With PBEsol, we obtain for B2 ScCu (space group Pm-3m) (r2SCAN structure) a ballistic conductance per unit area across the (001) plane of 0.701 ×10¹⁵ S/m², a ballistic conductance per unit area across the (110) plane of 0.776 ×10¹⁵ S/m² and a ballistic conductance per unit area across the (111) plane of 0.798 ×10¹⁵ S/m².
Calculations on niobium boride (Nb2B3) (space group Cmcm) (r2SCAN structure, axes c < a < b) with r²SCAN+SOC yield a ballistic conductance per unit area across the (111) plane of 0.728 ×10¹⁵ S/m².
With PBEsol, we obtain for Lu2Ni2Al (space group Immm) (r2SCAN structure, axes a < b < c) a ballistic conductance per unit area across the (111) plane of 0.613 ×10¹⁵ S/m².
With r²SCAN+SOC, we obtain for intermetallic CaAg (space group Cmcm) (r2SCAN structure, axes a < c < b) a ballistic conductance per unit area across the (001) plane of 0.631 ×10¹⁵ S/m², a ballistic conductance per unit area across the (100) plane of 0.426 ×10¹⁵ S/m², a ballistic conductance per unit area across the (010) plane of 0.488 ×10¹⁵ S/m², a ballistic conductance per unit area across the (110) plane of 0.447 ×10¹⁵ S/m², a ballistic conductance per unit area across the (101) plane of 0.579 ×10¹⁵ S/m² and a ballistic conductance per unit area across the (011) plane of 0.624 ×10¹⁵ S/m².
With LAK, we obtain for C54 titanium digermanide (r2SCAN structure, axes a < b < c) a ballistic conductance per unit area across the (111) plane of 0.546 ×10¹⁵ S/m².
With r²SCAN, we obtain for LuNi2 Laves phase (space group Fd-3m) (r2SCAN structure) a ballistic conductance per unit area across the (001) plane of 0.470 ×10¹⁵ S/m², a ballistic conductance per unit area across the (110) plane of 0.491 ×10¹⁵ S/m² and a ballistic conductance per unit area across the (111) plane of 0.500 ×10¹⁵ S/m².
With PBEsol, we obtain for intermetallic HfRh3 (space group Pm-3m) (r2SCAN structure) a ballistic conductance per unit area across the (001) plane of 1.04 ×10¹⁵ S/m², a ballistic conductance per unit area across the (110) plane of 1.03 ×10¹⁵ S/m² and a ballistic conductance per unit area across the (111) plane of 1.06 ×10¹⁵ S/m².
With LAK, we obtain for iridium palladium boride (IrPdB) (space group Fdd2) (r2SCAN structure, axes c < a < b) a ballistic conductance per unit area across the (001) plane of 0.487 ×10¹⁵ S/m², a ballistic conductance per unit area across the (100) plane of 0.480 ×10¹⁵ S/m², a ballistic conductance per unit area across the (010) plane of 0.327 ×10¹⁵ S/m², a ballistic conductance per unit area across the (110) plane of 0.437 ×10¹⁵ S/m², a ballistic conductance per unit area across the (101) plane of 0.479 ×10¹⁵ S/m² and a ballistic conductance per unit area across the (011) plane of 0.451 ×10¹⁵ S/m².
Calculations on intermetallic Pd2Sn (space group Pnma) (r2SCAN structure, axes b < a < c) with PBEsol yield a ballistic conductance per unit area across the (111) plane of 0.553 ×10¹⁵ S/m².
Calculations on Ti2PbC (space group P63/mmc) (r2SCAN structure) with r²SCAN yield a ballistic conductance per unit area across the (0001) plane of 0.284 ×10¹⁵ S/m², a ballistic conductance per unit area across the (10-10) plane of 0.694 ×10¹⁵ S/m², a ballistic conductance per unit area across the (11-20) plane of 0.690 ×10¹⁵ S/m² and a ballistic conductance per unit area across the (10-11) plane of 0.688 ×10¹⁵ S/m².
With r²SCAN+SOC, we obtain for intermetallic SrPdIn4 (space group Cmcm) (r2SCAN structure, axes a < c < b) a ballistic conductance per unit area across the (111) plane of 0.480 ×10¹⁵ S/m².
Calculations on lutetium palladium germanide (LuPd2Ge) (space group Pnma) (r2SCAN structure, axes c < b < a) with LAK yield a ballistic conductance per unit area across the (001) plane of 0.184 ×10¹⁵ S/m², a ballistic conductance per unit area across the (100) plane of 0.193 ×10¹⁵ S/m², a ballistic conductance per unit area across the (010) plane of 0.309 ×10¹⁵ S/m², a ballistic conductance per unit area across the (110) plane of 0.247 ×10¹⁵ S/m², a ballistic conductance per unit area across the (101) plane of 0.195 ×10¹⁵ S/m² and a ballistic conductance per unit area across the (011) plane of 0.233 ×10¹⁵ S/m².
With r²SCAN, we obtain for zirconium nickel arsenide (Zr2NiAs2) (space group P63/mmc) (r2SCAN structure) a ballistic conductance per unit area across the (0001) plane of 0.163 ×10¹⁵ S/m², a ballistic conductance per unit area across the (10-10) plane of 0.163 ×10¹⁵ S/m², a ballistic conductance per unit area across the (11-20) plane of 0.160 ×10¹⁵ S/m² and a ballistic conductance per unit area across the (10-11) plane of 0.164 ×10¹⁵ S/m².
Calculations on titanium arsenide (TiAs) (space group P63/mmc) (r2SCAN structure) with PBEsol yield a ballistic conductance per unit area across the (0001) plane of 0.251 ×10¹⁵ S/m², a ballistic conductance per unit area across the (10-10) plane of 0.320 ×10¹⁵ S/m², a ballistic conductance per unit area across the (11-20) plane of 0.326 ×10¹⁵ S/m² and a ballistic conductance per unit area across the (10-11) plane of 0.317 ×10¹⁵ S/m².
With r²SCAN+SOC, we obtain for intermetallic HfRhSn (space group P-62m) (r2SCAN structure) a ballistic conductance per unit area across the (0001) plane of 0.493 ×10¹⁵ S/m², a ballistic conductance per unit area across the (10-10) plane of 0.0657 ×10¹⁵ S/m², a ballistic conductance per unit area across the (11-20) plane of 0.0647 ×10¹⁵ S/m² and a ballistic conductance per unit area across the (10-11) plane of 0.430 ×10¹⁵ S/m².
Calculations on CaRh2Ge2 (space group I4/mmm) with TASK (remark: not checked against measurements) yield a ballistic conductance per unit area across the (001) plane of 0.471 ×10¹⁵ S/m², a ballistic conductance per unit area across the (100) plane of 0.378 ×10¹⁵ S/m², a ballistic conductance per unit area across the (110) plane of 0.378 ×10¹⁵ S/m², a ballistic conductance per unit area across the (101) plane of 0.401 ×10¹⁵ S/m², a ballistic conductance per unit area across the (111) plane of 0.386 ×10¹⁵ S/m² and an orientation-averaged ballistic conductance per unit area of 0.413 ×10¹⁵ S/m².
Calculations on intermetallic CaPtSn (space group Pnma) (r2SCAN structure, axes b < a < c) with PBEsol yield a ballistic conductance per unit area across the (111) plane of 0.396 ×10¹⁵ S/m².
With r²SCAN, we obtain for molybdenum osmium boride (Mo2OsB2) (space group Pnnm) (r2SCAN structure, axes c < a < b) a ballistic conductance per unit area across the (001) plane of 0.726 ×10¹⁵ S/m², a ballistic conductance per unit area across the (100) plane of 0.492 ×10¹⁵ S/m², a ballistic conductance per unit area across the (010) plane of 0.600 ×10¹⁵ S/m², a ballistic conductance per unit area across the (110) plane of 0.539 ×10¹⁵ S/m², a ballistic conductance per unit area across the (101) plane of 0.687 ×10¹⁵ S/m² and a ballistic conductance per unit area across the (011) plane of 0.712 ×10¹⁵ S/m².
With HSE06, we obtain for niobium rhodium phosphide (NbRhP) (space group Pnma) (r2SCAN structure, axes b < a < c) a ballistic conductance per unit area across the (111) plane of 0.452 ×10¹⁵ S/m².
Calculations on YNiAl4 (space group Cmcm) (r2SCAN structure, axes a < c < b) with LAK yield a ballistic conductance per unit area across the (001) plane of 0.498 ×10¹⁵ S/m², a ballistic conductance per unit area across the (100) plane of 0.539 ×10¹⁵ S/m², a ballistic conductance per unit area across the (010) plane of 0.303 ×10¹⁵ S/m², a ballistic conductance per unit area across the (110) plane of 0.526 ×10¹⁵ S/m², a ballistic conductance per unit area across the (101) plane of 0.533 ×10¹⁵ S/m² and a ballistic conductance per unit area across the (011) plane of 0.467 ×10¹⁵ S/m².
Calculations on NaAuSn (space group Pnma) (r2SCAN structure, axes b < a < c) with LAK yield a ballistic conductance per unit area across the (111) plane of 0.312 ×10¹⁵ S/m².
With r²SCAN+SOC, we obtain for cubic Laves phase SrPt2 (r2SCAN structure) a ballistic conductance per unit area across the (001) plane of 0.537 ×10¹⁵ S/m², a ballistic conductance per unit area across the (110) plane of 0.548 ×10¹⁵ S/m² and a ballistic conductance per unit area across the (111) plane of 0.530 ×10¹⁵ S/m².
Calculations on intermetallic BaTl2 (space group P63/mmc) (r2SCAN structure) with PBEsol yield a ballistic conductance per unit area across the (0001) plane of 0.0906 ×10¹⁵ S/m², a ballistic conductance per unit area across the (10-10) plane of 0.103 ×10¹⁵ S/m², a ballistic conductance per unit area across the (11-20) plane of 0.103 ×10¹⁵ S/m² and a ballistic conductance per unit area across the (10-11) plane of 0.102 ×10¹⁵ S/m².
Calculations on intermetallic Lu2CoGa8 (space group P4/mmm) (r2SCAN structure) with r²SCAN+SOC yield a ballistic conductance per unit area across the (001) plane of 0.337 ×10¹⁵ S/m², a ballistic conductance per unit area across the (100) plane of 0.592 ×10¹⁵ S/m², a ballistic conductance per unit area across the (110) plane of 0.622 ×10¹⁵ S/m², a ballistic conductance per unit area across the (101) plane of 0.573 ×10¹⁵ S/m² and a ballistic conductance per unit area across the (111) plane of 0.607 ×10¹⁵ S/m².